Simulation summary

formula & space group & functional & remark & ΔH_mix relative to In4PSb3 (Cm) and Ga4PSb3 (Cm) [meV/atom] \\
\hline
Ga2 In2 P1 Sb3 & Cm, No. 8 & PBEsol+D3(BJ) & doubtful: it includes the strain energy of another functional's geometry & 18.33 \\